{"formula": "aqueous [FeF3(H2O)2]⁻ ion", "case": "trigonal bipyramidal, quintet", "xc": "B3LYP-D4/C-PCM with no outer waters", "shortest iron–fluorine bond length [Å]": 1.935, "longest Fe–F bond length [Å]": 2.015, "iron–water bond length [Å]": 2.285}